Computed values

We ran PBEsol+D3 on a sheet of AgBP2S6 (+0.75% biaxial strain in its plane) (remark: doubtful: it relaxed to a cell whose proportions differ from the given one's by over 8%) and found that its strain energy is 0.882 meV/atom and its mean normal membrane stress (tension positive) is 0.598 N/m.
When TaMoCo6 [P-6m2, hexagonal] (-2.25% biaxial strain in the (0001) plane, other dimensions held) is calculated with EAM (force field), the strain energy is 18.65 meV/atom and the mean in-plane stress (negative in compression) is -11.65 GPa.
We ran PBEsol on TiTaC [Imma, orthorhombic] (+1.5% biaxial strain in the (001) plane) and found that its strain energy is 0.677 meV/atom and its mean in-plane stress (negative in compression) is 0.586 GPa.
We ran PET-OMAD-S (machine-learned potential) on Ti3Ta2Al11 [P4mm, tetragonal] (+3.6% uniaxial strain along [100], other dimensions held) and found that its strain energy is 10.97 meV/atom and its axial stress under uniaxial loading (tensile positive) is 6.011 GPa.
When Fe2Co3Ni3 [P-4m2] (+1% biaxial strain in the (001) plane, other dimensions held) is calculated with PET-OMat-S (machine-learned potential), the strain energy is 2.552 meV/atom and the mean in-plane stress (negative in compression) is 3.658 GPa.
We ran r2SCAN on MgZnSn4O10 [Amm2] (+2% biaxial strain in the (001) plane) and found that its strain energy is 8.234 meV/atom and its mean in-plane stress (negative in compression) is 5.154 GPa.
We ran r²SCAN+rVV10 on InGa3TeSe3 [P3m1, trigonal] (-0.75% biaxial strain in the (0001) plane) and found that its strain energy is 1.024 meV/atom and its mean in-plane stress (negative in compression) is -0.814 GPa.
We ran PBE on NiAs-type BaO (-0.5% biaxial strain in the (0001) plane) and found that its strain energy is 0.635 meV/atom and its mean in-plane stress (negative in compression) is -0.790 GPa.
When MgPd3 [Cmmm, orthorhombic] (-2.4% uniaxial strain along [001]) is calculated with PBE (remark: doubtful), the strain energy is 2.362 meV/atom.
We ran PBEsol on WRuO4 [P-42_1m, tetragonal] (+1% biaxial strain in the (001) plane) and found that its strain energy is 2.913 meV/atom and its mean in-plane stress (negative in compression) is 4.334 GPa.
When Bi2S3 [R-3m] (-0.75% biaxial strain in the (0001) plane) is calculated with optB88-vdW, the strain energy is 0.893 meV/atom and the mean in-plane stress (negative in compression) is -0.715 GPa.
We ran r2SCAN on a free-standing 2D crystal of MnFeBr4 (+4% uniaxial strain in its plane, at right angles to a shortest lattice vector, other dimensions held) (remark: doubtful: it includes the strain energy of another functional's geometry) and found that its strain energy is -27.85 meV/atom.